Bi1 Sb1 (space group R3m), +3% uniaxial strain parallel to [0001]
functional: LDA
lattice parameter along the a axis: 4.363 Å
c lattice constant: 11.57 Å
mass density: 8.639 g/cc
mean NN distance: 2.972 Å
minimum distance from Bi to its nearest neighbors: 2.972 Å
maximum first-shell bond length around bismuth: 3.397 Å
expt.: unstrained Bi1 Sb1 (R-3m): density 8.392 g/cm³ (284.15 K, specific gravity of Bi-Sb alloy)

wurtzite GaN (space group P63mc), +2.4% uniaxial strain along [1-100], other dimensions held
functional: HSE06@PBE
theoretical direct band gap: 2.980 eV
expt.: unstrained GaN (P63mc): band gap 3.44 eV (direct)

Mo1 Te2, freestanding sheet
functional: r²SCAN
E_vac − E_VBM: 5.1 eV

Pb2ZrTiO6 (space group Imm2)
functional: PBE
hole conductivity effective mass (directional harmonic mean): 0.548 mₑ